First-principles data

With r2SCAN+rVV10, we obtain for HgNO2 in P21/c a me* of 2.30 m_0. Calculations on C8H20Cu4N2O18P4 in P-1 with r2SCAN+rVV10 yield a formation energy of -0.92 eV atom⁻¹. Calculations on GdSbAt6 in C2 with r2SCAN+rVV10 yield a magnitude of e²qQ/h at the Sb site of 20.3 MHz and a highest nuclear quadrupole resonance frequency of antimony of 5.93 MHz. Calculations on SrAg4In8 in I4/mmm with r2SCAN yield a Sr 4d projected DOS at the Fermi level (states/eV per Sr atom) of 0.30, an Ag 4d projected DOS at the Fermi level (states/eV per Ag atom) of 0.048, an In 5s projected DOS at the Fermi level (states/eV per In atom) of 0.11 and an In 5p projected DOS at the Fermi level (states/eV per In atom) of 0.26.